{"compound": "monoclinic K₂H₂SSe", "space_group": "Pm, monoclinic", "method": "PBEsol", "volume [Å³/atom]": 23.6}
{"compound": "tetragonal In₂Ni₄Co₂BC", "space_group": "I4/mmm, tetragonal", "method": "optB86b-vdW", "remark": "doubtful: it includes the strain energy of another functional's geometry", "formation energy [eV/atom]": -0.12}
{"compound": "tetragonal AlIn₂NSb₂", "space_group": "I4̄m2, tetragonal", "method": "r2SCAN+SOC", "volume [Å³/atom]": 25.6}
{"compound": "cubic Cu₄AuZr", "space_group": "F4̄3m, cubic", "system": "(111) plane strained biaxially by +0.8%", "method": "EAM (force field)", "wavenumber of the lowest-lying optical phonon at the Brillouin zone centre (negative if imaginary) [cm^-1]": 73.73}
{"compound": "rhombohedral MgPb₄S₅", "space_group": "R3̄m, rhombohedral", "method": "HSE06", "volume [Å³/atom]": 24.7}
{"compound": "trigonal TiVSiC₃", "space_group": "P3m1, trigonal", "method": "r2SCAN", "wavenumber of the lowest-lying optical phonon at the Brillouin zone centre (negative if imaginary) [cm^-1]": 108.0}
{"compound": "tetragonal RuSrGe₃", "space_group": "I4mm, tetragonal", "method": "PET-OMat-S (machine-learned potential)", "volume [Å³/atom]": 20.9}
{"compound": "chalcopyrite zinc tin arsenide", "system": "-1.6% axial strain in the [001] direction", "method": "vdW-DF2", "remark": "doubtful: differences from other cells or methods may come from unequal k-meshes, smearings or other settings; without LO-TO splitting", "ω_max(Γ) [cm^-1]": 200}
{"compound": "tetragonal PtNiMo₂Ti₈", "space_group": "I4/mmm, tetragonal", "system": "(100) plane strained biaxially by +1.5%", "method": "EAM (force field)", "E(ε) − E(0) [meV/atom]": 5.131, "mean in-plane stress σ∥ (positive = tensile) [GPa]": 3.206}
{"compound": "tetragonal Ba₂SeH₂", "space_group": "I4/mmm, tetragonal", "method": "PET-OMat-S+D3(BJ) (machine-learned potential)", "wavenumber of the lowest-lying optical phonon at the Brillouin zone centre (negative if imaginary) [cm^-1]": 67.97}
{"compound": "tetragonal CdBeGe₂As₄", "space_group": "I4̄, tetragonal", "method": "rev-vdW-DF2", "remark": "doubtful: it includes the strain energy of another functional's geometry", "formation energy [eV/atom]": -0.07}
{"compound": "triclinic ZnCuPd₂", "space_group": "P1̄, triclinic", "method": "r2SCAN", "a-axis lattice constant [Å]": 2.793, "b lattice parameter [Å]": 4.442, "lattice constant c [Å]": 4.778, "theoretical density [g/cm3]": 10.28, "⟨dNN⟩ [Å]": 2.606, "mean nearest-neighbour (NN) distance of copper for a coordination number of 12 [Å]": 2.697}